Calculated properties

- MgAu2Zn (space group I-4m2): r²SCAN interband ε$_2$ averaged over 800–2500 nm 38
- K$_2$FeF$_5$·H$_2$O (space group C2/c): r2SCAN+U distance to the convex hull 2 meV atom⁻¹, mass per unit volume 2.75 g/cm³
- CoCr$_2$Se$_4$ (space group C2/m): r²SCAN dE_g/dP -38.0 meV/GPa, calculated band gap volume deformation potential 2.53 eV, calculated change in the smallest direct energy gap per unit volumetric strain 2.20 eV, logarithmic volume derivative of the magnetic moment 0.41, inverse volume compressibility 66.7 GPa
- DyNiSi2 (space group Cmcm): r²SCAN electric field gradient V$_{zz}$ at Ni -0.50 ×10²¹ V/m², EFG asymmetry parameter η at the Ni site 0.43, size of the Ni NMR quadrupolar coupling C$_Q$ 1.95 MHz, highest zero-field quadrupole resonance frequency of the Ni nuclei 1.01 MHz
- Sc2SeO6 (space group P321): r²SCAN Pugh's ratio B/G 2.37, longitudinal elastic wave velocity (v$_l$) 7.86 km s⁻¹, transverse sound velocity 4.09 km s⁻¹, average elastic wave velocity v$_m$ 4.57 km s⁻¹, T$_D$ 611 K, minimum lattice contribution to the thermal conductivity 1.8 W/(m K)
- Rb$_2$SeTeTl (space group P2$_1$/m): r2SCAN+rVV10 partial DOS of Tl 6s states at E$_F$ per eV and Tl atom 0.15, partial DOS of Tl 6p states at E$_F$ per eV and Tl atom 0.062, partial DOS of Te 5s states at E$_F$ per eV and Te atom 0.014, partial DOS of Te 5p states at E$_F$ per eV and Te atom 0.25, partial DOS of Se 4p states at E$_F$ per eV and Se atom 0.10
- CuIrSr (space group Imma): r²SCAN intensity reflection coefficient at 450 nm 54 %, intensity reflection coefficient at 550 nm 56 %, intensity reflection coefficient at 633 nm 59 %, intensity reflection coefficient at 650 nm 59 %
- TiV$_4$W$_5$ (space group P4/mmm): r²SCAN product of resistivity and electron mean free path along the least favourable axis 10.9 ×10⁻¹⁶ Ω m²
- Cu$_3$NiSi$_2$Sr$_2$ (space group P3m1): r²SCAN unscreened Drude plasma energy 4.53 eV, smallest eigenvalue of the unscreened plasma frequency tensor 1.92 eV, lowest plasmon energy 12.21 eV, −ε$_1$/ε$_2$ at 633 nm 0.40, solar-weighted absorptance of an optically thick sample 42 %, fraction of daylight transmitted by a 10-nm-thick film 44 %
- Cu$_2$InSSe$_2$ (space group Cc): r²SCAN product of resistivity and electron mean free path along the least favourable axis 33.9 ×10⁻¹⁶ Ω m²
- Fe$_8$V (space group I4/mmm): r²SCAN bare plasma frequency ω$_{pl}$ 4.79 eV, Fermi-surface rms average of v$_F$ 4.39 ×10⁵ m/s, ρ$_0$ × λ 11.0 ×10⁻¹⁶ Ω m², smallest principal plasma frequency 4.63 eV, highest plasma frequency ω$_p$ in any direction 5.10 eV, ρλ product along the best axis 9.26 ×10⁻¹⁶ Ω m²
- Ba3Cr2O6 (space group R-3c): r2SCAN+U formation enthalpy -2.70 eV/atom
- AsMgRh (space group P4/nmm): r²SCAN average Mg Bader charge 1.62 e, average Rh Bader charge -0.67 e, average As Bader charge -0.95 e
- RuIrO4 (space group Cmmm): r²SCAN Pugh's ratio B/G 2.64, longitudinal elastic wave velocity (v$_l$) 6.75 km s⁻¹, transverse sound velocity 3.39 km s⁻¹, average elastic wave velocity v$_m$ 3.80 km s⁻¹, T$_D$ 516 K, minimum lattice contribution to the thermal conductivity 1.6 W/(m K)
- C6H7NO3S (space group Pca21): r2SCAN+rVV10 shifted to the HSE06 gap static index of refraction (electronic only) 1.68, ion-clamped dielectric constant 2.82, real refractive index (589 nm) 1.71, zero-frequency electronic birefringence Δn(0) 0.174, birefringence Δn at 589 nm 0.196, Abbe value 31
- IrTe$_2$Y$_3$Zr$_3$ (space group P-62m): r²SCAN hyperbolic spectral bandwidth Δ(ħω) 0.00 eV, interband ε$_2$ averaged over 800–2500 nm 34
- AtF$_2$Tl$_3$ (space group P2$_1$/m): r2SCAN + spin-orbit coupling valence-band spin splitting Δ$_v$ 0.00 meV, linear spin-splitting coefficient for holes 0.00 eV Å, magnitude of the conduction-band spin splitting 0.00 meV, conduction-band spin-splitting coefficient α 0.00 eV Å
- AsBiGa$_2$O$_6$ (space group C2/c): r²SCAN average Bi Bader charge 2.04 e, average Ga Bader charge 1.96 e, average As Bader charge 1.81 e, average O Bader charge -1.29 e
- AsPdZr (space group Pmmn): r²SCAN unscreened Drude plasma energy 1.81 eV, smallest eigenvalue of the unscreened plasma frequency tensor 1.48 eV, lowest plasmon energy 18.49 eV, solar-weighted absorptance of an optically thick sample 50 %, fraction of daylight transmitted by a 10-nm-thick film 25 %, hyperbolic spectral bandwidth Δ(ħω) 0.00 eV
- Ti2CuZn5 (space group I4/mmm): r²SCAN elastic shear modulus 59.7 GPa, modulus of elasticity in tension 153 GPa, Poisson's ratio 0.28, mass per unit volume 7.10 g/cm³, inverse volume compressibility 116 GPa, A$_U$ 1.7
- NTiV$_2$ (space group P4/nmm): r²SCAN stiffness coefficient c$_{11}$ 365 GPa, stiffness coefficient c$_{12}$ 153 GPa, stiffness coefficient c$_{13}$ 124 GPa, stiffness coefficient c$_{33}$ 290 GPa, stiffness coefficient c$_{44}$ 74.4 GPa, stiffness coefficient c$_{66}$ 128 GPa
- Au$_4$Ba$_2$Ge$_3$Sb (space group P-4m2): r²SCAN average Ba Bader charge 1.33 e, average Au Bader charge -0.76 e, average Ge Bader charge 0.09 e, average Sb Bader charge 0.10 e
- HoIr (space group Pm-3m): r²SCAN maximum atomic-sphere spin moment excluding 4f moments 0.19 Bohr magnetons
- As$_3$LaO$_9$ (space group C222$_1$): r2SCAN shifted to the HSE06 gap static index of refraction (electronic only) 1.72, ion-clamped dielectric constant 2.95, real refractive index (589 nm) 1.74, zero-frequency electronic birefringence Δn(0) 0.050, birefringence Δn at 589 nm 0.053, Abbe value 46